Computed values

SrNi$_2$Si$_2$N (No. 139), ε_[100] = +2%, uniaxial by DFT-r2SCAN → V/N 14.6 Å^3/atom
Na$_5$CuO$_2$Te (No. 123) by LAK → theoretical minimum direct band gap 2.124 eV